First-principles data

When HgZn2Be7Te10 in P-4m2 (temperature: 300) is calculated with r²SCAN+rVV10, the 4-phonon to total scattering rate ratio for heat-carrying modes (phonon BTE, r2SCAN, 300 K) is 13.0 % and the phonon MFP at 50% of cumulative κ_L at room temperature from the Boltzmann transport equation with r2SCAN is 42.2 nm.

We ran DFT-r2SCAN on Be1 Ru1 Si1 in I4mm, tetragonal (temperature: 300, grain: 20) and found that its 4-phonon to total scattering rate ratio for heat-carrying modes (phonon BTE, r2SCAN, 300 K) is 2.0 % and its phonon MFP at 50% of cumulative κ_L at room temperature from the Boltzmann transport equation with r2SCAN is 48.2 nm.

We ran DFT-r2SCAN on Ba9Mn7O21 in R-3c (temperature: 300) and found that its 4-phonon to total scattering rate ratio for heat-carrying modes (phonon BTE, r2SCAN, 300 K) is 5.6 % and its phonon MFP at 50% of cumulative κ_L at room temperature from the Boltzmann transport equation with r2SCAN is 41.4 nm.

We ran r²SCAN+rVV10 on VMoTe2Cl2 in P3m1 (temperature: 300, grain: 50) and found that its 4-phonon to total scattering rate ratio for heat-carrying modes (phonon BTE, r2SCAN, 300 K) is 7.9 %, its phonon MFP at 50% of cumulative κ_L at room temperature from the Boltzmann transport equation with r2SCAN is 69.3 nm and its κ_lat of a polycrystal with 50 nm grains normalised to the single-crystal value (vdW-corrected r2SCAN, T = 300 K) is 44 %.

When 2H-MoS2 in P63/mmc (temperature: 300) is calculated with r²SCAN+rVV10, the 4-phonon to total scattering rate ratio for heat-carrying modes (phonon BTE, r2SCAN, 300 K) is 2.0 % and the phonon MFP at 50% of cumulative κ_L at room temperature from the Boltzmann transport equation with r2SCAN is 159.0 nm.

We ran DFT-r2SCAN on Eu2SiO4 (europium orthosilicate) in P21/c, monoclinic (temperature: 300) and found that its 4-phonon to total scattering rate ratio for heat-carrying modes (phonon BTE, r2SCAN, 300 K) is 10.0 % and its phonon MFP at 50% of cumulative κ_L at room temperature from the Boltzmann transport equation with r2SCAN is 22.8 nm.

When Ge13 Se3 in Cmcm, orthorhombic (temperature: 300) is calculated with DFT-r2SCAN, the 4-phonon to total scattering rate ratio for heat-carrying modes (phonon BTE, r2SCAN, 300 K) is 13.9 % and the phonon MFP at 50% of cumulative κ_L at room temperature from the Boltzmann transport equation with r2SCAN is 26.0 nm.

When Mn1 O3 Ra1 in P63/mmc, hexagonal (temperature: 300) is calculated with DFT-r2SCAN, the 4-phonon to total scattering rate ratio for heat-carrying modes (phonon BTE, r2SCAN, 300 K) is 14.5 % and the phonon MFP at 50% of cumulative κ_L at room temperature from the Boltzmann transport equation with r2SCAN is 42.9 nm.

When Al2 Pt1 Te7 V2 in P3m1, trigonal (temperature: 300) is calculated with r²SCAN+D4, the 4-phonon to total scattering rate ratio for heat-carrying modes (phonon BTE, r2SCAN, 300 K) is 8.0 % and the phonon MFP at 50% of cumulative κ_L at room temperature from the Boltzmann transport equation with r2SCAN is 78.6 nm.

When Bi1 Nb3 Ni1 O13 Pb3 in Pc, monoclinic (temperature: 300) is calculated with DFT-r2SCAN, the 4-phonon to total scattering rate ratio for heat-carrying modes (phonon BTE, r2SCAN, 300 K) is 21.6 % and the phonon MFP at 50% of cumulative κ_L at room temperature from the Boltzmann transport equation with r2SCAN is 1.2 nm.

We ran DFT-r2SCAN on SrTeO3 in Pbcn (temperature: 300) and found that its 4-phonon to total scattering rate ratio for heat-carrying modes (phonon BTE, r2SCAN, 300 K) is 32.0 % and its phonon MFP at 50% of cumulative κ_L at room temperature from the Boltzmann transport equation with r2SCAN is 3.7 nm.

When Ag3 P6 Si3 Sn2 in I-43m, cubic (temperature: 300) is calculated with r²SCAN+rVV10, the 4-phonon to total scattering rate ratio for heat-carrying modes (phonon BTE, r2SCAN, 300 K) is 15.6 % and the phonon MFP at 50% of cumulative κ_L at room temperature from the Boltzmann transport equation with r2SCAN is 15.4 nm.

We ran r²SCAN+rVV10 on Ag2 Cd1 Ge1 Te4 in I-42m, tetragonal (temperature: 300) and found that its 4-phonon to total scattering rate ratio for heat-carrying modes (phonon BTE, r2SCAN, 300 K) is 31.6 % and its phonon MFP at 50% of cumulative κ_L at room temperature from the Boltzmann transport equation with r2SCAN is 12.2 nm.

We ran DFT-r2SCAN on Ge1 O5 Ta1 Tl1 in Pna21, orthorhombic (temperature: 300) and found that its 4-phonon to total scattering rate ratio for heat-carrying modes (phonon BTE, r2SCAN, 300 K) is 13.5 % and its phonon MFP at 50% of cumulative κ_L at room temperature from the Boltzmann transport equation with r2SCAN is 1.2 nm.

When ZrTeSe2 in P21/m (temperature: 300) is calculated with r²SCAN+rVV10, the 4-phonon to total scattering rate ratio for heat-carrying modes (phonon BTE, r2SCAN, 300 K) is 4.0 % and the phonon MFP at 50% of cumulative κ_L at room temperature from the Boltzmann transport equation with r2SCAN is 47.4 nm.

We ran DFT-r2SCAN on YTa7O19 in P-6c2 (temperature: 300) and found that its 4-phonon to total scattering rate ratio for heat-carrying modes (phonon BTE, r2SCAN, 300 K) is 17.6 % and its phonon MFP at 50% of cumulative κ_L at room temperature from the Boltzmann transport equation with r2SCAN is 13.4 nm.

When La3SbO3 in C2/c (temperature: 300) is calculated with DFT-r2SCAN, the 4-phonon to total scattering rate ratio for heat-carrying modes (phonon BTE, r2SCAN, 300 K) is 5.4 % and the phonon MFP at 50% of cumulative κ_L at room temperature from the Boltzmann transport equation with r2SCAN is 35.0 nm.

We ran DFT-r2SCAN on Ir1 Si3 Tc1 in Pbcn, orthorhombic (temperature: 300) and found that its 4-phonon to total scattering rate ratio for heat-carrying modes (phonon BTE, r2SCAN, 300 K) is 11.0 % and its phonon MFP at 50% of cumulative κ_L at room temperature from the Boltzmann transport equation with r2SCAN is 49.8 nm.

When Co3 S4 Zn1 in I-42m, tetragonal (temperature: 300) is calculated with DFT-r2SCAN, the 4-phonon to total scattering rate ratio for heat-carrying modes (phonon BTE, r2SCAN, 300 K) is 17.2 % and the phonon MFP at 50% of cumulative κ_L at room temperature from the Boltzmann transport equation with r2SCAN is 422.5 nm.